crystal; symmetry; case; functional; remark; result
a free-standing (101) film of 8 cation layers cut from polar orthorhombic (Pca21) Hf0.5Zr0.5O2; -; polar axis c, Hf and Zr in alternate planes, with 1 × (O replaced by NH) on each face per 37 Å² cell; r2SCAN+rVV10; "not checked against measurements; includes the effect of the field from its faces' net charge; it may have no barrier to the lower form; only metastable"; "excess energy per surface area (mean of both faces, relative to the crystal and free NH3 and H2O at 0 K) 2.632 J/m²; energy relative to the bulk monoclinic (P21/c) phase and free NH3 and H2O at 0 K 794.5 meV per cation; energy above the lowest structure found for this film 40 meV per cation"
monoclinic HfO2; P21/c; titanium atom occupying a hafnium lattice site next to a tin atom occupying a hafnium lattice site (Ti_Hf–Sn_Hf), charge -1, spin 1/2, about C1 symmetry, nucleus: O with 3 Hf at 2.12 to 2.21 Å and 1 Ti at 2.19 Å, 2.19 Å from the atom with the most spin; HSE06; -; "principal ¹⁷O hyperfine value (smallest in size) -1.31 MHz; principal ¹⁷O hyperfine value (middle in size) 4.11 MHz; principal ¹⁷O hyperfine value (largest in size) 4.37 MHz; core-polarization part of the isotropic ¹⁷O hyperfine coupling 0.38 MHz"